PBE0-D3(BJ)//ωB97X-D3(BJ) gives the gas-phase dissociative ionization e⁻ + Hf(allyl)(NMe2)3 → Hf(NMe2)3 + allyl⁺ + 2 e⁻ (remark: not checked against measurements) an E$_{th}$ (thermochemical, 0 K) of 11.05 eV.
HSE06 on r²SCAN geometries gives a Zn atom (bonded to 5 O; 2.94 Å from the defect) at an O vacancy holding one H (charge +1; as H on metal; the missing O was bonded to 3 In; nearest metals In at 2.0 Å, In at 2.3 Å, In at 2.3 Å, Zn at 3.0 Å and In at 3.4 Å) in indium zinc oxide (amorphous, 5 In per 1 Zn) (remark: such values missed their lab check; a learned potential made the glass) a C_Q(⁶⁷Zn) of 13.7 MHz.
DFT-r2SCAN gives an O atom (bonded to 1 Ga and 2 Zn; 3.98 Å from the defect) at interstitial H (charge +1; as a hydroxyl; nearest metals Zn at 2.4 Å, Ga at 2.4 Å, Zn at 2.5 Å, Zn at 2.7 Å and Ga at 2.9 Å) in gallium zinc oxide (amorphous, 1 Ga per 2 Zn) (remark: such values missed their lab check; a learned potential made the glass; the sign means little, as η is near 1) a ¹⁷O quadrupole coupling constant (C_Q) of 4.88 MHz and an EFG tensor asymmetry of 0.94.
DFT-r2SCAN predicts that a ruthenium atom occupying a zinc lattice site in Zn$_{7}$MgSe$_{8}$ (space group F$\bar{4}$3m, cubic) (an ordered alloy, on the 4b site with 4 Se neighbours at a mean 2.47 Å) has a d$_{min}$(Ru–Se), q = +2 of 2.39 Å, a magnitude of the Ru displacement from its lattice site for defect charge +2 of 0.04 Å, a d$_{min}$(Ru–Se), q = +1 of 2.43 Å, a magnitude of the Ru displacement from its lattice site for defect charge +1 of 0.05 Å, a d$_{min}$(Ru–Se), q = -1 of 2.54 Å and a magnitude of the Ru displacement from its lattice site for defect charge -1 of 0.01 Å.
PBEsol on HSE06 geometries gives a vanadium atom occupying a silicon lattice site in sinoite (Si$_{2}$N$_{2}$O) (charge -2, spin 3/2, about C1 symmetry, nucleus: Si with 1 O at 1.63 Å and 3 N at 1.63 to 1.75 Å, 3.06 Å from the atom with the most spin) a N↑ − N↓ in the atom's Voronoi cell of 0.020 electrons.
HISS gives H interstitial in amorphous In-Ga-Mg-O (In:Ga:Mg = 1:1:1) (154-atom sample no. 2, Fermi level at the conduction band minimum, against ½H2) (remark: a learned potential made the glass; the activation energy is too high, to judge by measurements on In-Ga-Zn oxides) an E$_{form}$,min + E$_{mig}$ (long-range), charge +1 of 1.01 eV.
ωB97M-V/SMD//B3LYP-D4 with no outer waters gives the complex formation step C$_{3}$H$_{4}$N$_{2}$ + [Ir(H$_{2}$O)$_{6}$]³⁺ ⇌ [Ir(C$_{3}$H$_{4}$N$_{2}$)(H$_{2}$O)$_{5}$]³⁺ + H$_{2}$O in aqueous medium (ligand, in any protonation state: pyrazole) (remark: this method missed its lab check; the method's mean absolute error on like measurements is 9.3 log units) a binding constant expressed as log10 K at 25 °C of 11.7 and a standard Gibbs energy of reaction (Δ$_{r}$G°) at 25 °C of -66.6 kJ mol⁻¹.
HSE06 on r²SCAN geometries predicts that an O atom (bonded to 3 In; 3.72 Å from the defect) at interstitial H (charge -1; as H on metal; nearest metals Zn at 1.6 Å, Zn at 2.4 Å, In at 2.7 Å, In at 3.3 Å and In at 3.4 Å) in indium zinc oxide (amorphous, 2 In per 1 Zn) (remark: such values missed their lab check; a learned potential made the glass; usually not the lowest form at this charge) has a ¹⁷O quadrupole coupling constant (C_Q) of 4.27 MHz.
r²SCAN on HSE06 geometries gives a pair made of a germanium atom occupying an aluminum lattice site and a carbon atom occupying an oxygen lattice site in alpha-Al$_{2}$O$_{3}$ (space group R$\bar{3}$c, rhombohedral) (charge 0, spin 1/2, about C1 symmetry, nucleus: O with 3 Al at 1.87 to 1.99 Å and 1 Ge at 2.03 Å, 2.76 Å from the atom with the most spin) (remark: in a test radical the isotropic part was over 25% off the all-electron value) an a$_{iso}$(¹⁷O) of -8.03 MHz and a ¹⁷O anisotropic HFCC A$_{aniso}$ (A∥ = A$_{iso}$ + 2A_aniso) of -3.85 MHz.
RPBE//r²SCAN+rVV10 predicts that the reaction HCl(g) → Cl(surface) + 1/2 H2(g) on initially bare Si(111), with adatoms and rest atoms (2×2), after adsorbing 10.4 Cl per nm² (1.53 nm² cell) (remark: r2SCAN+rVV10 missed its lab check on metals; a rebuilt layer, which a real surface needn't reach) has a cumulative average reaction energy up to this coverage, starting from zero of -1.09 eV.
r²SCAN+rVV10 predicts that the band of the O-H stretch of hydrogen-bonded OH bonded to Si (the lower in wavenumber of 2 such; one mode per cell) at the reacting site after the step Hf-O-H* + GaMe3 → Hf-O-GaMe2* + CH4 (earlier: HfCl4 binds at O-H and loses Cl as HCl, then H2O replaces the grafted group's Cl with OH, releasing HCl (three times)) on α-cristobalite SiO$_{2}$(101) surface with 4.9 single silanol groups per nm² (1.6 nm² cell) (remark: such values missed their lab check in r2SCAN+rVV10; the product may have lower forms; rough for a hydrogen-bonded group) has an anharmonicity-corrected wavenumber (Morse model) of 2713 1/cm.
rev-vdW-DF2 predicts that the reaction of adsorbed hfac with adsorbed HCOOH to give adsorbed Hhfac and adsorbed HCOO on Ir(100) (Hhfac: hexafluoroacetylacetone (enol), hfac: hexafluoroacetylacetonate) (remark: this method missed its lab check) has an energy barrier measured from the isolated adsorbed reactants of 0.16 eV.